Calculated properties

transition-state theory on RPBE with r2SCAN+rVV10's prefactor predicts that a single Cu adatom on Mo(110) with Bi in a quarter of its top layer (remark: not checked against measurements; the added element's arrangement is assumed; the prefactor is assumed, and may be tenfold off) has a single-path rate of place exchange between adatom and surface atom at 25 °C of 1.5e-06 s⁻¹, a single-path rate of place exchange between adatom and surface atom at 100 °C of 0.0089 s⁻¹, a single-path rate of place exchange between adatom and surface atom at 250 °C of 180 s⁻¹ and a single-path rate of place exchange between adatom and surface atom at 400 °C of 43000 s⁻¹. r2SCAN on r2SCAN+rVV10 geometries gives reacted CF (split into CO (with O from the slab, on Ru) and F (on Ru)) on O-precovered Ru(0001) (0.25 ML, hcp sites, 2×2) (adsorbate coverage of 0.99 per nm²) (remark: other products may be lower) a Φ (with adsorbate) of 5.57 eV. DFT (r2SCAN) gives vacancy-compensated Sc-doped Pca2₁ Hf0.5Zr0.5O2, Sc on 6.25% of cation sites and vacancies on 1.56% of O sites (epitaxially strained to the (001) plane of the polar phase at -3% biaxial strain, in its own lowest-energy orientation, single Hf15Zr15Sc2O63 SQS) (remark: not checked against measurements) a ΔE relative to the polar Pca2_1 film of -60.9 meV per formula unit. rev-vdW-DF2 predicts that the reaction CH3CH(CH2)NC(CH3)NCH(CH3)CH3* → CH3CH(CH)NC(CH3)NCH(CH3)CH3* + H* on Co(0001) has a C-H bond length in the transition state (breaking bond) of 1.70 Å, a modulus of the imaginary harmonic frequency of the transition structure on a rigid slab of 800 cm-1, a net Bader charge of the adsorbate at the transition state of -1.04 e and a ΔZPE‡ (forward) of -0.15 eV. PBEsol on HSE06 geometries predicts that interstitial C in ZB gallium(III) arsenide (charge 0, spin 1, about Cs symmetry, nucleus: Ga with 1 C at 1.97 Å and 3 As at 2.43 to 2.54 Å, 1.97 Å from the atom with the most spin, the higher in isotropic coupling's size of 2 such) has an atomic spin population (Voronoi partitioning) of 0.031 electrons. r2SCAN+rVV10 gives pseudomorphic Co on Al(100) (remark: this method missed its lab check on wetting) a mean adatom binding energy in the first ML, gas-phase atom reference (positive = bound) of 4.42 eV and an energy per film atom to move the first monolayer from on top of the substrate to just below its top layer of -1.39 eV. transition-state theory on rev-vdW-DF2//r2SCAN+rVV10 predicts that the reaction C5H15N2Si* + H* → CH4 + C4H12N2Si* at a full inhibitor layer of tris(dimethylamino)(methyl)silane (bound by SiMe(NMe2)3 + H* → SiC5H15N2* + C2H7N; 1.4 per nm²) on amorphous SiO2 with 4.1×10¹⁴ OH/cm² (1.45 nm² periodic slab model) (remark: r2SCAN+rVV10 missed its lab check on layers' densities and losses; one patch of a glass that a learned potential made; the saddle may be that of another motion; the slab has a lower form) has a lg(r_net / s⁻¹) per site, competing pathways excluded, T = 150 °C of -17.0, a lg(r_net / s⁻¹) per site, competing pathways excluded, T = 250 °C of -11.1, a lg(r_net / s⁻¹) per site, competing pathways excluded, T = 350 °C of -7.1 and a lg(r_net / s⁻¹) per site, competing pathways excluded, T = 450 °C of -4.1. PBEsol on rescaled r2SCAN geometries (VASP) predicts that Mo on Al's site at the coherent twin boundary on (111) in Al (aluminium) (Fm-3m) (referenced to the corresponding site in the bulk crystal) (remark: not checked against measurements; the reference site may not be converged) has a site energy ΔE in a hexagonal (ABA) stacking environment, 0.0 Å from the central plane of the planar defect of -0.039 eV and a segregation energy in a cubic-stacked layer 2.3 Å from the fault centre of 0.224 eV. LAK on r2SCAN geometries gives a Zn atom (bonded to 4 O at 1.90 to 2.12 Å) in amorphous InGaZnO4 (cooled at 270 K/ps) (defect-free, quenched sample 6) (remark: such values missed their lab check; a learned potential made the glass; the sign means little, as η is near 1) a C_Q (e²qQ/h) of ⁶⁷Zn of 25.0 MHz. RPBE//PBE0-D3(BJ) predicts that the gas-phase reaction Ir(hfac)(CO)2 → Ir(hfac)(CO) + CO (hfac: hexafluoroacetylacetonate) (remark: not checked against measurements) has an enthalpy of reaction at 298 K of 268.5 kJ mol⁻¹. PBEsol ΔSCF on r2SCAN+rVV10 geometries gives a surface Si atom (bonded to H and 2 Si, and to C of the adsorbate; 1.4 Å below the adsorbate-free surface's top heavy atom) beside reacted CO2 (inserted into a surface Si-Si bond) on Si(100)-2×1 surface saturated with H–Si–Si–OH dimers, all oriented the same way within a row (adsorbate coverage of 0.85 per nm²) (remark: other products may be lower) a BE(Si 2p3/2) relative to E_vac of the surface prior to adsorption (single-line experimental calibration) of 104.24 eV and a XPS chemical shift of Si 2p3/2 from the substrate component of 0.53 eV. hybrid DFT (HSE06) predicts that F on O's site in amorphous In-Ga oxide (In:Ga = 1:1) (at an O site originally bonded to Ga at 1.85 Å, Ga at 1.88 Å, Ga at 2.04 Å, Fermi level at the conduction band minimum, against ½F2 and ½O2) (remark: a learned potential made the glass; not checked against measurements; one site in one model; includes a lasting rearrangement of the glass) has an E^f (q = +1) of -0.69 eV. transition-state theory on HSE06-D3(BJ)//r2SCAN+rVV10 gives the reaction O-[C6H11]* + HfCl4 → O-HfCl3* + [C6H11]Cl at a full inhibitor layer of 3-hexyne (bound by hexyne + H* → C6H11*; 2.7 per nm²) on a-MoO3 with 4.1 OH/nm² (Mo native oxide model) (1.46 nm² slab cell, gas phase at 10 Pa) (remark: not checked against measurements; from a constrained structure, not a true saddle; its electronic state is in doubt; one patch of a glass that a learned potential made; other bonds change too; with estimated vibrations) a log10 of the reactive uptake coefficient at 250 °C of 0.0. HISS gives interstitial H near the interface of nitrided SiO2 on 4H-SiC(11-20) (5.5 Å from interface 1 in a-SiO2, bonded to 1 O for q = +1 and to 1 Si for q = -1) (remark: one site in one model; its depth differs with its charge; the same calculation in HSE06 missed its lab check) a (+1/-1) charge transition level above the VBM of 4H-SiC of 2.28 eV. CCSD(T)//ωB97X-D3(BJ) gives OH⁻ formation via Se atom loss upon electron attachment to gas-phase Se(OH) (remark: not checked against measurements) a thermodynamic threshold energy at 0 K of 0.99 eV. scalar-relativistic r2SCAN predicts that the N–Mg pair (neutral atoms, isolated) (for the lowest state found, signed by the polarity of the magnesium end) has a dipole moment at a separation of 0.7 Å of 1.28 D, a dipole moment at a separation of 0.8 Å of 1.28 D, a dipole moment at a separation of 0.9 Å of 1.30 D, a dipole moment at a separation of 1 Å of 1.49 D, a dipole moment at a separation of 1.1 Å of 2.36 D and a dipole moment at a separation of 1.2 Å of 3.95 D. r2SCAN+rVV10 predicts that the band of the bend of NH bonded to Al and Hf (the higher in wavenumber of 2 such; one mode per cell) at the reacting site after the step N-H* + HfCl4 → N-HfCl3* + HCl on AlN(10-10) fully covered with Al–NH2 and N–H groups (one adsorbate per top-layer Al or N) (slab model with a cell area of 0.9 nm²) (remark: not checked against measurements; noisy force constants; the product may have lower forms) has a surface-normal component of the infrared intensity per cell of 86 km/mol. transition-state theory on ωB97M-V//r2SCAN+rVV10 predicts that tricarbonyl(trimethylenemethane)ruthenium adsorbed on a full inhibitor layer of trimethoxy(propyl)silane (bound by Si(nPr)(OMe)3 + H* → SiC5H13O2* + CH4O; 2.5 per nm²), less one molecule per cell, on amorphous HfO2 with 6.7×10¹⁴ OH/cm² (1.19 nm² periodic slab model) (remark: not checked against measurements; one patch of a glass that a learned potential made; with estimated vibrations) has an Arrhenius E_des for intact molecular desorption at 250 °C of 0.62 eV, a log10[k_des,mol (s⁻¹)] at 150 °C of 10.2, a log10[k_des,mol (s⁻¹)] at 250 °C of 11.6 and a log10[k_des,mol (s⁻¹)] at 350 °C of 12.5. r2SCAN+rVV10 predicts that HfCl4 adsorbed on the clean La2O3(0001) surface of the hexagonal phase (intact molecule, surface coverage 0.83 nm^-2) has a surface deformation energy of 1.33 eV, a ΔE_def of the adsorbate of 2.28 eV, an interaction term of the adsorption energy, with adsorbate and surface in their deformed geometries of -6.51 eV, a dispersion component of the adsorption energy from the nonlocal correlation functional of -0.53 eV, a change in zero-point energy upon adsorption of 0.02 eV and a highest harmonic wavenumber of the adsorbate of 353 cm-1. rev-vdW-DF2 gives Ti(CH2)Cl3 adsorbed on Si-terminated C49-TiSi2(021) (axes a < c < b) a minimum bond length from adsorbed-species titanium to surface silicon of 2.69 Å, a shortest bond from adsorbate Ti to surface Ti of 2.93 Å, a minimum bond length from adsorbed-species carbon to surface silicon of 1.91 Å, a minimum bond length from adsorbed-species carbon to surface titanium of 2.29 Å, a minimum bond length from adsorbed-species chlorine to surface titanium of 2.83 Å and an intramolecular Ti–C bond length of the adsorbed species of 2.32 Å. RPBE ΔSCF on r2SCAN+rVV10 geometries gives an S atom (bonded to 2 O, and to Cu of the surface) of intact adsorbed SO2 on clean Cu(111) (adsorbate coverage of 1.14 per nm²) (remark: not checked against measurements) a XPS chemical shift of S 2p3/2 vs. S bonded to 2 O in SO2(g) (adsorbate-free surface work function added) of -5.83 eV. hybrid DFT (HSE06) gives interstitial Pt in beta-Si3N4 (P63/m) (net spin 0 μB at charge 0 and 1 μB at charge -1) (remark: one charge is never the lowest (negative U); such values missed their lab check) a Franck–Condon shift d_FC in charge state 0, from the geometry of charge state -1 of 1.05 eV, a Huang–Rhys factor in charge state 0, starting from the geometry of charge state -1 of 19, an effective phonon frequency ħΩ for charge state 0 in the 0/-1 configuration coordinate diagram of 49 meV, a Franck–Condon shift d_FC in charge state -1, from the geometry of charge state 0 of 1.09 eV, a Huang–Rhys factor in charge state -1, starting from the geometry of charge state 0 of 20 and an effective phonon frequency ħΩ for charge state -1 in the 0/-1 configuration coordinate diagram of 49 meV. r2SCAN+rVV10 gives a free-standing (-101) film of 8 cation layers cut from monoclinic (P21/c) ZrO2 (with 1 HF taken up on each face per 35 Å² cell) (remark: not checked against measurements) a d_1,2 (cation layers numbered from the surface, mean of both surfaces) of 1.872 Å, a d_2,3 (cation layers numbered from the surface, mean of both surfaces) of 2.054 Å, a d_3,4 (cation layers numbered from the surface, mean of both surfaces) of 1.991 Å and a d_4,5 (cation layers numbered from the surface, mean of both surfaces) of 1.984 Å. LAK on r2SCAN geometries predicts that F-43m SiGe containing 2.2×10²⁰ cm⁻³ of P_Ge defects (0.926% of Ge sites) (atomically ordered alloy, neutral dopants on a regular lattice, r2SCAN cell of the dopant-free crystal, SOC off) (remark: not checked against measurements) has an E_F relative to the CB edge of 0.098 eV.